| Crystal | Case | Theory | Remark | log10 of the relative uptake rate on Mo(110) versus SiO₂ at 150 °C | log10 of the relative uptake rate on Mo(110) versus SiO₂ at 250 °C |
|---|---|---|---|---|---|
| bare Mo(110) surface relative to amorphous SiO₂ with 4.1 OH nm⁻² | initial uptake of HfCl4 after the inhibitor bis(dimethylamino)dimethylsilane (100 Pa; a full layer wherever it stays), at 10 Pa precursor | transition-state theory on rev-vdW-DF2//r2SCAN+rVV10 (no better than guessing on published processes) | this method missed its lab check on sticking probabilities; first steps on ideal surfaces, not a film's selectivity; one patch of a glass that a learned potential made; the slab has a lower form; this approach missed its lab check on selectivity; uptake on Mo(110) is rough; uptake on SiO2 is rough | -6.6 | -5.1 |